With MACE-MPA-0+D3(BJ) (machine-learned potential), we obtain for Sc4N2O3 in C2/m an E_f of -2.84 eV per atom.
With r2SCAN meta-GGA, we obtain for a Sc-for-Lu substitution (ScLu) in fergusonite lutetium orthoniobate in C2/c (1 of 4 replaced) an energy of substitution of 0.66 eV.
Calculations on a Ga-for-Al substitution (GaAl) in HfRuCoAl in F-43m (1 of 8 replaced) with r2SCAN meta-GGA yield an electronic DOS in a window of about ±0.4 eV centered on the Fermi energy of 0.163 states/eV per atom.
With HSE06 hybrid DFT, we obtain for the (11-20) surface of Cu6Al in R-3m (3.9 Å film) an electronic DOS in a window of about ±0.2 eV centered on the Fermi energy of 0.290 states/eV per atom.
Calculations on HfTi3C2As2 in P3m1 with PET-MAD-S 1.6 (machine-learned potential) (remark: without LO-TO splitting) yield a maximum zone-center phonon frequency (no LO-TO splitting) of 559 1/cm.
With optB86b-vdW, we obtain for Mg3Hf2TiPd6 in Cmmm (remark: doubtful: it includes the strain energy of another functional's geometry) an energy of mixing ΔE_mix (reference states: MgHfPd2 and MgTiPd2, both in space group P4/mmm) of 3.221 meV atom⁻¹.
With HSEsol, we obtain for a Fe-for-Mn substitution (FeMn) in BaMnRhP2 in I-4m2 (1 of 5 replaced) an electronic DOS in a window of about ±0.4 eV centered on the Fermi energy of 0.297 states/eV per atom.
Calculations on MgIrP in P-62m with SCAN yield an electronic DOS in a window of about ±0.4 eV centered on the Fermi energy of 0.224 states/eV per atom.
Calculations on the In2TeS4(100) surface in I4/m (10.9 Å thick film) with HSE06 hybrid DFT yield a calculated bandgap of 2.36 eV.
Calculations on a neutral C interstitial in LaScNi10 in Pmmm (24-atom cell, from the pure elements) with HSE06 hybrid DFT (remark: doubtful: it includes the strain energy of another functional's geometry) yield a formation energy E_f of 1.81 eV.
Calculations on V2ZnHg3Ga2 in Fmmm with DFT-LDA yield a calculated bandgap of 0.00 eV.
Calculations on the TaW2Mo(010) surface in Imm2 (9.0 Å thick film) with HSE06 hybrid DFT (remark: doubtful) yield an electronic DOS in a window of about ±0.2 eV centered on the Fermi energy of 0.475 states/eV per atom.